At the ωB97X-D3(BJ) level, the gas-phase abstraction Ru(acac)3 + H → Ru(CH3C(O)CHC(CH2)O)(acac)2 + H2 (acac: acetylacetonate) shows a S(products) − S(reactants) at 298 K and 1 bar of 15.0 J/(mol K) and a ZPE correction to ΔH_rxn of -8.6 kJ/mol.